Computed values

BEEF-vdW run on Al1 Sr6 Zn5 [#65] finished: density of states within about 0.4 eV of the Fermi level = 0.711 states/eV per atom
MS-B86bl run on Ir1 Ni1 Si1 [#129] finished: density of states within about 0.4 eV of the Fermi level = 0.825 states/eV per atom
DFT (r2SCAN) run on Fe6B2Ge [Immm] finished: density of states within about 0.4 eV of the Fermi level = 0.609 states/eV per atom, spin polarisation near the Fermi level = -35.25 %, largest spin moment on one atom = 2.483 μB
DFT (r2SCAN) run on Co1 Ti2 [#140], neutral titanium on the cobalt site, 24-atom supercell finished: density of states within about 0.4 eV of the Fermi level = 1.249 states/eV per atom